Computed values

M08-SO predicts that HfSiO4 [P63mc] (on the lattice of TiSiO4) has a calculated electronic band gap of 9.10 eV. Experiment gives unstrained HfSiO4 (amorphous) a band gap of 6.0 eV.
vdW-DF3-opt1 predicts that 15R-zinc sulphide [R3m, rhombohedral] has a calculated electronic band gap of 1.99 eV. Measurements on ZnS (β (cubic)) find a band gap of 3.6 eV (direct).